monoclinic Nb₂AsP (Pc), uniaxially strained by +1.5% along [001] by MACE-MPA-0 (machine-learned potential) => total energy per atom referenced to zero strain 2.457 meV/atom, applied uniaxial stress (σ > 0 for tension) 3.166 GPa
beta-MoGe₂ (I4/mmm), biaxial ε∥ = +1%, (001) plane by CHGNet 0.3.0 (machine-learned potential) => total energy per atom referenced to zero strain 1.525 meV/atom, mean in-plane stress (negative in compression) 1.433 GPa
trigonal InAlPAs (P3m1), biaxial ε∥ = -2.4%, (0001) plane by revPBE+D3(BJ) => total energy per atom referenced to zero strain 13.24 meV/atom, mean in-plane stress (negative in compression) -3.863 GPa
monoclinic Fe₂GaAs (P2₁), biaxial ε∥ = -1%, (001) plane by MACE-MPA-0 (machine-learned potential) => total energy per atom referenced to zero strain 1.579 meV/atom, mean in-plane stress (negative in compression) -2.004 GPa
MgZn2O3 (P3m1), +1.5% biaxial strain in the (0001) plane by rigid-ion Morse (force field) => total energy per atom referenced to zero strain 2.416 meV/atom, mean in-plane stress (negative in compression) 2.069 GPa
rhombohedral CdTi₂SnO₆ (R3), shear strain of +1.8% between the [0001] and [11-20] directions by SevenNet-0 (machine-learned potential) => total energy per atom referenced to zero strain 0.290 meV/atom, shear stress σs 0.386 GPa
monoclinic PbZn₃Se₂Te₂ (Cm), biaxial ε∥ = +1.2%, (010) plane by SevenNet-l3i5+D3(BJ) (machine-learned potential) => total energy per atom referenced to zero strain 1.384 meV/atom, mean in-plane stress (negative in compression) 0.662 GPa
beta-Pt₂Si, biaxial ε∥ = +1.2%, (0001) plane by MACE-MPA-0 (machine-learned potential) => total energy per atom referenced to zero strain 3.221 meV/atom, mean in-plane stress (negative in compression) 2.843 GPa
orthorhombic CdZnSSe (Pmc2₁), uniaxially strained by +1.2% along [010] by DFT (PBEsol) => total energy per atom referenced to zero strain 0.579 meV/atom, applied uniaxial stress (σ > 0 for tension) 0.754 GPa
monoclinic Ru₃IrO₈ (C2/m), biaxial ε∥ = -1.5%, (001) plane by GFN1-xTB (tight binding) => total energy per atom referenced to zero strain 3.771 meV/atom, mean in-plane stress (negative in compression) -3.667 GPa
trigonal InGa₃Se₂S₂ (P3m1), uniaxial ε_[11-20] = +2%, ε⊥ = 0 by PET-OMAD-S+D3(BJ) (machine-learned potential) => total energy per atom referenced to zero strain 2.431 meV/atom, applied uniaxial stress (σ > 0 for tension) 1.717 GPa
hexagonal K₃P (P6₃/mmc), shear strain of +5.4% between the [1-100] and [0001] directions by DFT (PBE) => total energy per atom referenced to zero strain 1.702 meV/atom, shear stress σs 0.281 GPa
TaWMoP3 (Cm), -3% biaxial strain in the (100) plane by PET-MAD-S 1.6 (machine-learned potential) => total energy per atom referenced to zero strain 31.59 meV/atom, mean in-plane stress (negative in compression) -12.09 GPa
orthorhombic CuGaSSe (Pmm2), biaxial ε∥ = -2%, (001) plane by DFT (PBE) => total energy per atom referenced to zero strain 4.797 meV/atom, mean in-plane stress (negative in compression) -1.818 GPa
orthorhombic W₂MoO₉ (Cmmm), under biaxial strain of +1.6% in the (001) plane, other dimensions fixed by PET-OMAD-S (machine-learned potential) => total energy per atom referenced to zero strain 10.35 meV/atom, mean in-plane stress (negative in compression) 6.708 GPa
monoclinic Cu₂CoSnSe₄ (C2), under biaxial strain of +3% in the (001) plane, other dimensions fixed by SevenNet-0 (machine-learned potential) => total energy per atom referenced to zero strain 14.62 meV/atom, mean in-plane stress (negative in compression) 3.209 GPa